DFT results

| formula | symmetry | theory | maximum atomic magnetic moment μ_max [μ_B] | saturation magnetization [T] | energy of the lowest non-ferromagnetic order relative to the ferromagnetic state [meV per magnetic atom] |
|---|---|---|---|---|---|
| V2O3F | Pc | r2SCAN+U | 1.45 | 0.61 | 9.5 |